Task: estimate the r²SCAN on r²SCAN+rVV10 geometries result for a C atom (bonded to 3 H and C; one of 6 alike) of intact adsorbed Al(NEt2)3 on α-cristobalite SiO2(101) with 4.9 single silanols per nm² (coverage 0.61 per nm²) (remark: at best metastable, as a reacted form is lower).
Answer: C Bader charge (ground state) -0.03 e, Bader atomic charge q(C) in the core-hole final state, hole charge counted -1.11 e, core-hole-induced increase in the adsorbate's Bader electron count (overestimates CT) 0.08 and difference between the highest and lowest initial-state C 1s shifts of like atoms 0.35 eV

Q: What does r2SCAN meta-GGA give for an O atom (bonded to 3 In; 2.66 Å from the defect) at an O vacancy with one H 3.6 Å away (charge -1; as H on metal; the missing O was bonded to 3 In and 1 Zn; the metals nearest to the vacant site are In at 1.7 Å, In at 2.0 Å, In at 2.3 Å, In at 3.5 Å and In at 3.9 Å) in amorphous indium gallium zinc oxide with an atomic ratio of In:Ga:Zn = 10:1:1 (remark: such values missed their lab check; a learned potential made the glass; it may ionize in a larger cell; metals trap two of the electrons, and in HSE06 such forms are almost never as stable as charge +1)?
A: The NQCC C_Q for ¹⁷O is 5.01 MHz and the quadrupolar asymmetry is 0.72.

Q: What does r2SCAN meta-GGA give for a Hᵢ-Hᵢ pair in cubic Y₂O₃ (space group Ia3̄, #206) (charge 0, C1 symmetry, local vibrational mode: the 2nd highest of 6) (remark: the structure may be metastable in r2SCAN)?
A: The isotope shift of the harmonic frequency on replacing both H atoms of the defect with D is -351.9 cm⁻¹ and the ratio of harmonic wavenumbers before and after replacing both H atoms in the defect with deuterium is 1.399.

Task: estimate the PBEsol ΔSCF on r²SCAN+rVV10 geometries result for a C atom (bonded to 3 H and S) of intact adsorbed MeSO3H on hydroxylated monoclinic ZrO₂ (1̄11) facet with 4.5 μ-OH groups per nm² (coverage 0.75 per nm²) (remark: its lab check passed, but had no case like this; at best metastable, as a reacted form is lower; a bond of the surface opens).
Answer: C 1s core ionization energy (relative to the vacuum level of the surface with no adsorbate, calibrated using one experimental peak) 290.42 eV

Q: What does B3LYP-D4/C-PCM with no outer waters give for aqueous [MoO2(C6H4O2)(C6H5O2)(H2O)]⁻ (distorted octahedral, singlet, ligand bound by 3 phenolic O, protonated at phenolic O; ligand, in any protonation state: catecholate)?
A: The shortest bond length from Mo to the ligand's phenolic O is 1.926 Å, the longest bond length from Mo to the ligand's phenolic O is 2.117 Å, the minimum Mo–oxo bond distance is 1.717 Å, the longest bond length from Mo to oxo is 1.723 Å and the Mo–OH2 bond length is 2.492 Å.

Task: estimate the harmonic transition-state theory on r²SCAN+rVV10//rev-vdW-DF2 result for the reaction MoI2* → MoI* + I* on Mo/Si-terminated tetragonal MoSi2(110) (remark: the same calculation in rev-vdW-DF2 missed its lab check on barriers; the saddle has no imaginary mode on a rigid slab).
Answer: log10 k_fwd (s⁻¹) at 200 °C 2.8, log10 k_fwd (s⁻¹) at 300 °C 4.5, log10 k_fwd (s⁻¹) at 400 °C 5.7 and log10 kb (s⁻¹ per site, unit coverages) at 300 °C 10.9

Q: What does HSE06 hybrid DFT give for an Au_{C} center in cubic diamond (C) (charge +1, spin 1, about C3v symmetry, nucleus: C with 4 C at 1.49 to 1.57 Å, 2.6 Å from the atom with the most spin, mean of 6 alike)?
A: The isotropic HFCC for ¹³C is -5.82 MHz, the ¹³C anisotropic hyperfine parameter b (A∥ = a + 2b) is 0.80 MHz, the net spin within the atom's Voronoi cell is 0.011 electrons, the net s-electron spin within the atom's projector augmented-wave sphere is -0.002 electrons and the p-orbital spin population in the atom's PAW sphere is -0.005 electrons.

Q: What does rev-vdW-DF2 give for the band of the rock of SiH2 bonded to two Si (one mode per cell) at the reacting site before the step H* + H* → H2(g) (with both atoms from the first of two neighbouring top atoms that aren't dimerised (SiH-H and SiH-H); each site atom also has an outer H) on H-covered Si(001)-2×1 (2.4 nm² cell) (remark: not checked against measurements; less sure, as it couples to atoms that were held)?
A: The infrared intensity per cell for polarization perpendicular to the surface is 0.0 km/mol.

Q: What does r2SCAN meta-GGA give for a N_{O}-Zn_{In} pair in c-In₂O₃ (in its lowest form at each charge) (remark: the supercell may bias an open shell's anisotropy; not checked against measurements)?
A: The P_min (q = +3, EF at VBM), lowest principal value of the elastic dipole tensor Pij (P > 0 for expansion) is 7.5 eV, the median eigenvalue of Pij for q = +3 and EF = Ev (positive = lattice expansion) is 10.3 eV and the P_max(q = +3, EF = E_VBM), largest eigenvalue of the elastic dipole tensor (positive = expansion) is 16.0 eV.

Task: estimate the r2SCAN meta-GGA result for an O atom (bonded to 4 Zn; 2.82 Å from the defect) at an O vacancy holding one H (charge -1; as H on metal; the missing O was bonded to 4 Zn; nearest metals Zn at 1.6 Å, Zn at 1.8 Å, Zn at 1.8 Å, Zn at 2.5 Å and Zn at 3.4 Å) in amorphous oxide of Ga and Zn in the atomic ratio 1:5 (remark: not checked against measurements; a learned potential made the glass; metals trap two of the electrons, and in HSE06 such forms are almost never as stable as charge +1; without the cell's charged background, about 0.2 eV higher per unit of positive charge; with the core hole its sign may differ).
Answer: initial-state chemical shift of the O 1s binding energy from its mean in the defect-free film -0.19 eV and initial-state oxygen 1s core-electron binding energy minus that of the same atom without the defect -0.20 eV

Task: estimate the HSE06 hybrid DFT result for a Na_{Mg}-Na_{Mg} pair in MgO (in its lowest form at each charge) (remark: the supercell may bias an open shell's anisotropy; not checked against measurements).
Answer: P_min (q = -1, EF at VBM), lowest principal value of the elastic dipole tensor Pij (P > 0 for expansion) 9.3 eV, median eigenvalue of Pij for q = -1 and EF = Ev (positive = lattice expansion) 12.9 eV and P_max(q = -1, EF = E_VBM), largest eigenvalue of the elastic dipole tensor (positive = expansion) 13.9 eV

Task: estimate the ωB97M-V/C-PCM//B3LYP-D4 result for Si(OH)₂F–OSiH₃ + H2O (aqueous Si–O cleavage, SiO₂ cluster model) (2 further explicit waters, in pure water, associative path) (remark: this method missed its lab check; the change with temperature is unreliable).
Answer: log10 of the Eyring rate constant per bond (s⁻¹) in pure water at 80 °C 0.9 and log10 of the Eyring rate constant per bond (s⁻¹) in pure water at 160 °C 1.3

Q: What does DFT (PBEsol) give for Be-Zr codoped zincblende GaN with 25% and 25% of the cations replaced, respectively (stress-free, one quasi-random Ga24Be12Zr12N48 cell) (remark: not checked against measurements)?
A: The ΔE relative to wurtzite is 78.1 meV per formula unit.

Task: estimate the r2SCAN meta-GGA result for an O atom (bonded to 1 Ga and 2 Zn at 1.90 to 1.91 Å) in amorphous oxide of Ga and Zn in the atomic ratio 1:1 (defect-free, quenched sample 8) (remark: such values missed their lab check; a learned potential made the glass).
Answer: NQCC C_Q for ¹⁷O 4.34 MHz and quadrupolar asymmetry 0.65

Task: estimate the PBEsol on HSE06 geometries result for a C_{O}-S_{O} pair in monoclinic HfO₂ (space group P2₁/c, #14) (charge -1, spin 1/2, on the O site with 4 Hf at a mean 2.20 Å and the O site with 3 Hf at a mean 2.08 Å, about C1 symmetry) (remark: this charge is never the stable one).
Answer: spin population summed over all C atoms 0.45 electrons, spin population summed over all Hf atoms 0.20 electrons, spin population summed over all O atoms 0.12 electrons and spin population summed over all S atoms 0.23 electrons

Task: estimate the r²SCAN+rVV10 result for a single Ni adatom on 4H-SiC(0001), with one H on each top Si atom (including any reaction with the surface) (remark: this method missed its lab check; it reacts with the surface, and a lower structure may well be missing).
Answer: Eb = E_slab + E_atom − E_slab+atom 2.87 eV

Task: estimate the HSE06 hybrid DFT result for a Ti_{Ga} center in beta-Ga₂O₃ (space group C2/m, #12) (on the Ga site with 6 O neighbours at a mean 2.00 Å, net spin 0 μB at charge +1 and 1 μB at charge 0) (remark: the host also self-traps holes; such energies were too low in their lab check).
Answer: vertical PL energy, valence band hole captured by the defect at q = 0 2.45 eV

Q: What does rev-vdW-DF2//r²SCAN+rVV10 give for CO adsorbed on InP(100)-(2×2), ending in P dimers with one H each (coverage 0.72 per nm², intact) (remark: not checked against measurements; at best metastable, as a reacted form is lower in r2SCAN+rVV10; a bond of the surface opens)?
A: The adsorbate binding energy Eb (more negative = stronger binding) is -0.24 eV.

Task: estimate the DFT (PBEsol) result for boundary diffusion of Au in fcc Ir along the Σ11 (113)[11̄0] symmetric tilt boundary (remark: the same calculation in r2SCAN missed its lab check).
Answer: excess energy of Au on a substitutional site over the most favorable Au configuration there 0.00 eV and energy of the Au_Ir–V_Ir pair relative to the most stable Au state there 1.25 eV

Q: What does rev-vdW-DF2 give for CH3CH2NCH2 adsorbed on Al-terminated Ni2Al3(10-11) (remark: this method missed its lab check on binding energies)?
A: The adsorption free energy in the harmonic approximation at 200 °C and 10 Pa is -1.19 eV, the adsorption free energy in the harmonic approximation at 300 °C and 10 Pa is -0.91 eV and the adsorption free energy in the harmonic approximation at 400 °C and 10 Pa is -0.63 eV.

Task: estimate the r²SCAN ΔSCF on r²SCAN+rVV10 geometries result for a Ru atom (bonded to 4 O) of intact adsorbed RuO4 on clean Al(111) (coverage 0.91 per nm²) (remark: its lab check passed, but had no case like this; its calibration, in a metal, may not carry over; at best metastable, as a reacted form is lower; less sure for a transition metal in a compound).
Answer: Ru 3d5/2 core-level binding energy (CLBE, Fermi-level reference, aligned to one measured peak) 282.00 eV

Q: What does r2SCAN meta-GGA give for a Ga atom (bonded to 4 O; 3.29 Å from the defect) at interstitial H (charge +1; as a hydroxyl; nearest metals Zn at 2.5 Å, Ga at 2.5 Å, Zn at 2.6 Å, Zn at 2.9 Å and Zn at 3.1 Å) in amorphous Ga-Zn oxide (Ga:Zn = 1:2) (remark: not checked against measurements; a learned potential made the glass; without the cell's charged background, about 0.2 eV higher per unit of positive charge; with the core hole its sign may differ)?
A: The initial-state chemical shift of the Ga 1s binding energy from its mean in the defect-free film is -0.60 eV and the initial-state gallium 1s core-electron binding energy minus that of the same atom without the defect is 0.17 eV.

Task: estimate the DD-RSH-CAM result for a Re_{Al} center in InAl₃As₄ (space group P4̄3m, #215) (an ordered alloy) (remark: a charge may not be stable).
Answer: highest thermodynamically stable charge state 2 e

Task: estimate the r²SCAN on PBEsol geometries result for random substitution of copper by fluorine in Cu (space group Fm3̄m, #225) (2.9 per 100 lattice sites) (remark: many defects may have changed form on relaxing).
Answer: electronic density of states at the Fermi energy, N(EF) 0.28 states/(eV atom)